Computed values

Y2CoNiO6 in R-3 by DFT (r2SCAN) -> computed highest occupied to lowest unoccupied eigenvalue gap 0.291 eV
Ag$_2$HgS$_2$Se$_2$Si in Fmm2, S-site As, substitution level 1/8 by DFT-PBEsol -> computed highest occupied to lowest unoccupied eigenvalue gap 0.000 eV